r2SCAN run on amorphous form of InGaZnO4, 14 O atoms (those within 4 Å of the defect) at an O vacancy holding one H (charge -1; as H on metal; the missing O was bonded to 3 In; nearest metals In at 1.9 Å, In at 2.0 Å, In at 2.2 Å, Zn at 3.0 Å and In at 3.1 Å) (remark: not checked against measurements; a learned potential made the glass; it may ionize in a larger cell; metals trap two of the electrons, and in HSE06 such forms are almost never as stable as charge +1; without the cell's charged background, about 0.2 eV higher per unit of positive charge) finished: mean initial-state O 1s binding-energy shift (relative to the same atoms without the defect) = 0.04 eV
r2SCAN run on amorphous In-Ga-Zn-O (In:Ga:Zn = 2:2:1), 12 O atoms (those within 4 Å of the defect) at interstitial H (charge -1; as H on metal; nearest metals In at 1.8 Å, In at 1.9 Å, Ga at 2.7 Å, Ga at 3.2 Å and In at 3.4 Å) (remark: not checked against measurements; a learned potential made the glass; usually not the lowest form at this charge; without the cell's charged background, about 0.2 eV higher per unit of positive charge) finished: mean initial-state O 1s binding-energy shift (relative to the same atoms without the defect) = -0.22 eV
r2SCAN run on amorphous In-Ga-Zn oxide (In:Ga:Zn = 1:3:2), 9 O atoms (those within 4 Å of the defect) at an O vacancy (charge 0; the missing O was bonded to 3 Ga; nearest metals Ga at 1.4 Å, Ga at 1.7 Å, Ga at 1.9 Å, Zn at 3.5 Å and Zn at 3.5 Å) (remark: not checked against measurements; a learned potential made the glass) finished: mean initial-state O 1s binding-energy shift (relative to the same atoms without the defect) = -0.12 eV
r2SCAN run on amorphous In-Ga-Zn-O (In:Ga:Zn = 10:1:1), 12 O atoms (those within 4 Å of the defect) at interstitial H (charge -1; as H on metal; nearest metals In at 1.7 Å, In at 2.2 Å, Zn at 2.3 Å, Zn at 3.4 Å and In at 3.5 Å) (remark: not checked against measurements; a learned potential made the glass; usually not the lowest form at this charge; includes a lasting rearrangement of the glass; without the cell's charged background, about 0.2 eV higher per unit of positive charge) finished: mean initial-state O 1s binding-energy shift (relative to the same atoms without the defect) = 0.06 eV
r2SCAN run on amorphous Ga-Zn oxide (Ga:Zn = 1:5), 11 O atoms (those within 4 Å of the defect) at an O vacancy holding one H (charge -1; as H on metal; the missing O was bonded to 2 Ga and 1 Zn; nearest metals Ga at 1.7 Å, Zn at 1.8 Å, Ga at 2.5 Å, Zn at 3.1 Å and Zn at 3.3 Å) (remark: not checked against measurements; a learned potential made the glass; metals trap two of the electrons, and in HSE06 such forms are almost never as stable as charge +1; without the cell's charged background, about 0.2 eV higher per unit of positive charge) finished: mean initial-state O 1s binding-energy shift (relative to the same atoms without the defect) = -0.33 eV
r2SCAN run on amorphous In-Ga-Zn-O (In:Ga:Zn = 3:1:2), 12 O atoms (those within 4 Å of the defect) at an O vacancy (charge 0; the missing O was bonded to 3 In and 1 Zn; nearest metals Zn at 1.6 Å, In at 1.9 Å, In at 2.5 Å, In at 2.9 Å and In at 3.1 Å) (remark: not checked against measurements; a learned potential made the glass; it may ionize in a larger cell) finished: mean initial-state O 1s binding-energy shift (relative to the same atoms without the defect) = -0.06 eV
r2SCAN run on amorphous In-Ga-Zn-O (In:Ga:Zn = 2:1:1), 12 O atoms (those within 4 Å of the defect) at an O vacancy (charge 0; the missing O was bonded to 3 In and 1 Ga; nearest metals In at 1.8 Å, Ga at 1.9 Å, In at 2.6 Å, In at 3.4 Å and In at 3.6 Å) (remark: not checked against measurements; a learned potential made the glass) finished: mean initial-state O 1s binding-energy shift (relative to the same atoms without the defect) = 0.02 eV
PBEsol on HSE06 geometries run on HfO2 on In-terminated InAs(001), model's 2 O atoms bonded to three Hf and one In in the amorphous HfO2 in a stack (remark: atoms' shifts narrowly missed their lab check; one small model of the interface) finished: mean initial-state O 1s binding-energy shift (relative to the mean line inside the amorphous HfO2) = 0.31 eV, lowest initial-state O 1s binding-energy shift (relative to the mean line inside the amorphous HfO2) = 0.10 eV, highest initial-state O 1s binding-energy shift (relative to the mean line inside the amorphous HfO2) = 0.52 eV